Simulation summary

crystal; case; functional; remark; ΔS_rxn at 298 K and 1 bar [J/(mol K)]; ZPE correction to ΔH_rxn [kJ mol⁻¹]
gas-phase protolysis Ir(EtCp)(chd) + HCl → Ir(chd)Cl + EtCpH; EtCpH: 1-ethylcyclopentadiene, chd: 1,3-cyclohexadiene; ωB97X-D3(BJ); -; 57.1; 7.8
gas-phase abstraction Ru(CH2CHCHCH2)(PhEt) + CH3 → Ru(cyclo[C(CH2CH2)CHCHCHCHCH])(CH2CHCHCH2) + CH4; PhEt: ethylbenzene; ωB97X-D3(BJ); -; -4.1; 0.7
gas-phase reaction MoOF4 + Si(OH)(NH2)3 → MoO(OSi(NH2)3)F3 + HF; "second reactant: a molecular model of a silanol on nitride; surface modeled: silicon nitride"; ωB97X-D3(BJ) (ωB97X-V for some structures); the new group bends back onto the metal, which a surface may not allow; -40.1; -4.2
the gas-phase ligand exchange In(CH3)3 + AlH(CH3)2 → InH(CH3)2 + Al(CH3)3; -; ωB97X-D3(BJ); -; -13.6; -0.9
the gas-phase oxidative addition IrCl(CO)3 + H2 → IrH2Cl(CO)3; -; ωB97X-D3(BJ); -; -116.8; 18.5
the gas-phase ligand exchange ZrCl4 + Zn(C2H5)2 → Zr(C2H5)Cl3 + Zn(C2H5)Cl; -; ωB97X-D3(BJ); -; 21.0; -1.9
the gas-phase abstraction AlH(CH3)2 + OH → Al(CH3)2 + H2O; -; ωB97X-D3(BJ); -; -1.0; 14.4
gas-phase conversion of In(CH3)3 to In(SiCl3)(CH3)2 via silylation by SiHCl3 with release of CH4; -; ωB97X-D3(BJ); -; -30.2; 4.7
the gas-phase protolysis In(CH3)3 + N2H4 → In(NH2NH)(CH3)2 + CH4; -; ωB97X-D3(BJ); -; -30.5; -2.0
gas-phase abstraction Ti(N(CH3)2)4 + H → Ti(CH3NCH2)(N(CH3)2)3 + H2; -; ωB97X-D3(BJ); -; 32.9; -8.0
the gas-phase ligand exchange RuOF4 + AlH3 → RuH(O)F3 + AlH2F; -; ωB97X-D3(BJ); a species has a lower, rearranged form; 29.3; 6.4
gas-phase reaction NH3 + Si(OCH3)(OSiH3)3 → Si(OH)(OSiH3)3 + CH3NH2; "second reactant: a molecular model of a methoxy group; surface modeled: silica"; ωB97X-D3(BJ); -; 14.7; 3.0
the gas-phase reaction Si(OCH3)3(CH2CH2CH3) + SiF(OH)(OSiH3)2 → Si(OCH3)2(CH2CH2CH3)(OSiF(OSiH3)2) + CH3OH; "second reactant: a molecular model of a silanol beside a fluoride; surface modeled: silica"; ωB97X-D3(BJ); -; -56.9; 3.6
the gas-phase protolysis Ni(CH2CHCH2)Cp + HCl → NiCpCl + CH3CHCH2; -; ωB97X-D3(BJ); -; 47.7; 7.6
the gas-phase insertion Si(CH3)3(N(CH3)2) + SiCl2 → CH3N(CH3)Si(CH3)2SiCl2CH3; -; ωB97X-D3(BJ); -; -168.6; 6.9
the gas-phase oxidative addition Rh(CH2CHCH2)(CO) + HI → RhH(CH2CHCH2)I(CO); -; ωB97X-D3(BJ); -; -145.8; 11.4
gas-phase abstraction pathway from WF5 + H to WF4 + HF; -; ωB97X-D3(BJ); -; 17.1; 19.4
the gas-phase reaction Al(CH3CH(CH3)O)(CH3)2 + SiH(OSiH3)3 → Al(Si(OSiH3)3)(CH3CH(CH3)O)(CH3) + CH4; "second reactant: a molecular model of a hydride; surface modeled: silica"; ωB97X-D3(BJ); -; -63.5; 4.0
bimolecular gas-phase exchange Al(CH3)2Cl + AlH3 → AlH(CH3)2 + AlH2Cl; -; ωB97X-D3(BJ); -; 13.7; 1.5
bimolecular gas-phase exchange AlH(CH3)2 + BCl3 → AlH(CH3)Cl + BCl2CH3; -; ωB97X-D3(BJ); -; 9.4; 5.1
gas-phase insertion Pt(MeCp)(CH3)3 + SiCl2 → Pt(SiCl2CH3)(MeCp)(CH3)2; -; ωB97X-D3(BJ); -; -192.6; 7.9
bimolecular gas-phase exchange TiI4 + Al(CH3)3 → Ti(CH3)I3 + Al(CH3)2I; -; ωB97X-D3(BJ); -; 25.3; 0.1
gas-phase reaction Ru(chd)(CO)2 + Si(OH)3(Si(OH)3) → Ru(Si(OH)3)2(chd)(CO)2; "second reactant: a molecular model of an oxygen vacancy, which is an Si-Si bond; surface modeled: silica; chd: 1,3-cyclohexadiene"; ωB97X-D3(BJ); -; -229.3; 12.9
the gas-phase protolysis Ru(CH3)Cp(CO)2 + N2H4 → Ru(NH2NH)Cp(CO)2 + CH4; -; ωB97X-D3(BJ); -; -21.0; -5.9